Al2SbAs [P-4m2], Sn on the As site (SnAs), ordered structure, atoms exchanged with the bulk elements by r2SCAN+rVV10 with HSE06 band edges (remark: not checked against measurements) → formation energy with Fermi level in mid gap 2.08 eV, most stable charge with Fermi level in mid gap -1 e
rhombohedral YOF [R-3m], Au on Y's site, with the pure elements as reservoirs by r2SCAN with HSE06 band edges (remark: not checked against measurements) → formation energy with Fermi level in mid gap 10.87 eV, most stable charge with Fermi level in mid gap -2 e
Al7BN8 [Cm], Sc on B's site, an ordered alloy, with the pure elements as reservoirs by r2SCAN with HSE06 band edges (remark: not converged with the cell's size; not checked against measurements) → formation energy with Fermi level in mid gap -3.16 eV, most stable charge with Fermi level in mid gap 0.00 e
bixbyite Dy2O3, Ag atom occupying a Dy lattice site, at the 8a Wyckoff position, CN = 6 (O), d_avg = 2.28 Å, Δμi = 0 for all exchanged species, referenced to the pure elements by HSE06 (remark: the guest's 4f shell is frozen; not checked against measurements) → formation energy with Fermi level in mid gap 9.47 eV, most stable charge with Fermi level in mid gap -2 e, formation energy with Fermi level at valence band top (charge +2) 8.91 eV, formation energy with Fermi level at valence band top (charge +1) 9.56 eV, formation energy with Fermi level at valence band top (charge 0) 10.63 eV, formation energy with Fermi level at valence band top (charge -1) 12.44 eV
tetragonal PbTiO3 [P4mm], Cd on Ti's site, with the pure elements as reservoirs by rev-vdW-DF2 with HSE06 band edges (remark: not checked against measurements) → formation energy with Fermi level in mid gap 6.33 eV, most stable charge with Fermi level in mid gap -2 e
Zn4SeS3 [P-43m], Cl on the S site (ClS), ordered structure, atoms exchanged with the bulk elements by r2SCAN with HSE06 band edges (remark: not checked against measurements) → formation energy with Fermi level in mid gap 0.07 eV, most stable charge with Fermi level in mid gap 1 e
ZrHfO4 [P21], Re on the Zr site (ReZr), ordered structure, atoms exchanged with the bulk elements by r2SCAN with HSE06 band edges (remark: not checked against measurements) → formation energy with Fermi level in mid gap 7.52 eV, most stable charge with Fermi level in mid gap 1 e
fluorite CaF2, Co interstitial defect (Co_{i}), atoms exchanged with reservoirs of the pure elements by HSE06 (remark: a lower state may be missing; a hybrid suits this metal reservoir poorly; not checked against measurements) → formation energy with Fermi level in mid gap 1.74 eV, most stable charge with Fermi level in mid gap 2 e, formation energy with Fermi level at valence band top (charge +3) -8.24 eV, formation energy with Fermi level at valence band top (charge +2) -7.70 eV, formation energy with Fermi level at valence band top (charge +1) -2.33 eV, formation energy with Fermi level at valence band top (charge 0) 5.80 eV
Si2CN4 [Aea2], Re on the C site (ReC), atoms exchanged with reservoirs of the pure elements by r2SCAN with HSE06 band edges (remark: not converged with the cell's size; not checked against measurements) → formation energy with Fermi level in mid gap 3.74 eV, most stable charge with Fermi level in mid gap -1 e
Al2MgO4 spinel [Fd-3m], S on the O site (SO), atoms exchanged with reservoirs of the pure elements by rev-vdW-DF2 with HSE06 band edges (remark: not checked against measurements) → formation energy with Fermi level in mid gap 5.39 eV, most stable charge with Fermi level in mid gap 0.00 e
luzonite-type AlGa3As4, Mg on the Ga site (MgGa), ordered structure, atoms exchanged with the bulk elements by r2SCAN with HSE06 band edges (remark: not checked against measurements) → formation energy with Fermi level in mid gap -0.10 eV, most stable charge with Fermi level in mid gap -1 e
Pb2ZrTiO6 [R3m], As on O's site, on the 9b site with 1 Zr + 1 Ti + 1 Pb neighbours at a mean 2.19 Å, with the pure elements as reservoirs by r2SCAN with HSE06 band edges (remark: not checked against measurements) → formation energy with Fermi level in mid gap 5.82 eV, most stable charge with Fermi level in mid gap 5 e
ferroelectric TaLiO3, Ag on the Ta site (AgTa), atoms exchanged with reservoirs of the pure elements by rev-vdW-DF2 with HSE06 band edges (remark: not checked against measurements) → formation energy with Fermi level in mid gap 11.64 eV, most stable charge with Fermi level in mid gap -2 e
Zn7MgSe8 [F-43m], As on the Se site (AsSe), ordered alloy, 16e site, 4 Zn neighbours at a mean 2.47 Å, pure elements as reservoirs by r2SCAN with HSE06 band edges (remark: not checked against measurements) → formation energy with Fermi level in mid gap 1.81 eV, most stable charge with Fermi level in mid gap -1 e
AlInP2 [P-4m2], Mo interstitial defect (Mo_{i}), atoms exchanged with reservoirs of the pure elements by HSE06 (remark: a lower state may be missing; a hybrid suits this metal reservoir poorly; not checked against measurements) → formation energy with Fermi level in mid gap 3.37 eV, most stable charge with Fermi level in mid gap 1 e, formation energy with Fermi level at valence band top (charge +3) 1.55 eV, formation energy with Fermi level at valence band top (charge +2) 1.61 eV, formation energy with Fermi level at valence band top (charge +1) 2.24 eV, formation energy with Fermi level at valence band top (charge 0) 3.43 eV
cubic BAs [F-43m], Pd on B's site, with the pure elements as reservoirs by r2SCAN with HSE06 band edges (remark: not checked against measurements) → formation energy with Fermi level in mid gap 2.91 eV, most stable charge with Fermi level in mid gap 0.00 e
B1 PbSe, Al interstitial defect (Al_{i}), atoms exchanged with reservoirs of the pure elements by r2SCAN+rVV10 with HSE06 band edges (remark: a lower state may be missing; not checked against measurements) → formation energy with Fermi level in mid gap 0.20 eV, most stable charge with Fermi level in mid gap 3 e
Al8SbAs7 [F-43m], Ta on Al's site, an ordered alloy, on the 16e site with 4 As neighbours at a mean 2.48 Å, with the pure elements as reservoirs by rev-vdW-DF2 with HSE06 band edges (remark: not checked against measurements) → formation energy with Fermi level in mid gap 2.99 eV, most stable charge with Fermi level in mid gap 1 e
Zn3MgSe4 [P-43m], Ti interstitial defect (Ti_{i}), ordered structure, atoms exchanged with the bulk elements by HSE06 (remark: a lower state may be missing; a hybrid suits this metal reservoir poorly; not checked against measurements) → formation energy with Fermi level in mid gap 0.48 eV, most stable charge with Fermi level in mid gap 2 e, formation energy with Fermi level at valence band top (charge +3) -2.40 eV, formation energy with Fermi level at valence band top (charge +2) -2.15 eV, formation energy with Fermi level at valence band top (charge +1) -0.40 eV
AlGa7As8 [F-43m], Ir on the Al site (IrAl), ordered structure, atoms exchanged with the bulk elements by HSE06 (remark: a lower state may be missing; a hybrid suits this metal reservoir poorly; not checked against measurements) → formation energy with Fermi level in mid gap 2.75 eV, most stable charge with Fermi level in mid gap 0.00 e, formation energy with Fermi level at valence band top (charge +1) 2.13 eV, formation energy with Fermi level at valence band top (charge 0) 2.75 eV
tetragonal TiBaO3 [P4mm], Ca on the Ba site (CaBa), atoms exchanged with reservoirs of the pure elements by HSE06 (remark: the perfect host is probably unstable at 0 K; not checked against measurements) → formation energy with Fermi level in mid gap 0.18 eV, most stable charge with Fermi level in mid gap 0.00 e, formation energy with Fermi level at valence band top (charge +2) -1.03 eV, formation energy with Fermi level at valence band top (charge 0) 0.18 eV
yttrium aluminum garnet (Y3Al5O12), Bi atom occupying an Al lattice site, at the 16a Wyckoff position, CN = 6 (O), d_avg = 1.92 Å, Δμi = 0 for all exchanged species, referenced to the pure elements by HSE06 (remark: not checked against measurements) → formation energy with Fermi level in mid gap 7.52 eV, most stable charge with Fermi level in mid gap 0.00 e, formation energy with Fermi level at valence band top (charge +2) 2.52 eV, formation energy with Fermi level at valence band top (charge 0) 7.52 eV
rutile GeO2, Fe on the Ge site (FeGe), atoms exchanged with reservoirs of the pure elements by r2SCAN with HSE06 band edges (remark: not checked against measurements) → formation energy with Fermi level in mid gap 1.39 eV, most stable charge with Fermi level in mid gap 0.00 e
Al3GaP4 [P-43m], Fe on the Al site (FeAl), ordered structure, atoms exchanged with the bulk elements by HSE06 (remark: a hybrid suits this metal reservoir poorly; not checked against measurements) → formation energy with Fermi level in mid gap 1.63 eV, most stable charge with Fermi level in mid gap -1 e, formation energy with Fermi level at valence band top (charge 0) 1.77 eV, formation energy with Fermi level at valence band top (charge -1) 2.79 eV
AlGaSb2 [P-4m2], Sc on the Ga site (ScGa), ordered structure, atoms exchanged with the bulk elements by rev-vdW-DF2 with HSE06 band edges (remark: not checked against measurements) → formation energy with Fermi level in mid gap -0.10 eV, most stable charge with Fermi level in mid gap 0.00 e
orthorhombic Ta2Bi2SrO9 [Cmc21], Au on the Bi site (AuBi), atoms exchanged with reservoirs of the pure elements by rev-vdW-DF2 with HSE06 band edges (remark: not checked against measurements) → formation energy with Fermi level in mid gap 3.91 eV, most stable charge with Fermi level in mid gap 0.00 e
CdTe, H interstitial defect (H_{i}), atoms exchanged with reservoirs of the pure elements by r2SCAN+rVV10 with HSE06 band edges (remark: not checked against measurements) → formation energy with Fermi level in mid gap 1.10 eV, most stable charge with Fermi level in mid gap 1 e
rhombohedral Bi2Se3 [R-3m], C on the Se site (CSe), 6c Wyckoff site, 3 Bi neighbors at an average of 2.85 Å, chemical potentials referenced to the elemental phases (Δμ_i = 0) by rev-vdW-DF2 with HSE06 band edges (remark: not checked against measurements) → formation energy with Fermi level in mid gap 5.17 eV, most stable charge with Fermi level in mid gap -1 e
zinc-blende ZnS [F-43m], interstitial Ar, with the pure elements as reservoirs by r2SCAN with HSE06 band edges (remark: a lower state may be missing; not checked against measurements) → formation energy with Fermi level in mid gap 4.86 eV, most stable charge with Fermi level in mid gap 0.00 e
BiSbTe3 [P2/m], Ga on Sb's site, an ordered alloy, with the pure elements as reservoirs by HSE06 (remark: an unsure finite-size correction; not checked against measurements) → formation energy with Fermi level in mid gap -0.16 eV, most stable charge with Fermi level in mid gap 0.00 e, formation energy with Fermi level at valence band top (charge 0) -0.16 eV
MgZnSe2 [P-4m2], P on Se's site, an ordered alloy, with the pure elements as reservoirs by rev-vdW-DF2 with HSE06 band edges (remark: not checked against measurements) → formation energy with Fermi level in mid gap 2.00 eV, most stable charge with Fermi level in mid gap -1 e
zinc-blende BP [F-43m], interstitial Ag, with the pure elements as reservoirs by rev-vdW-DF2 with HSE06 band edges (remark: a lower state may be missing; not checked against measurements) → formation energy with Fermi level in mid gap 7.88 eV, most stable charge with Fermi level in mid gap 1 e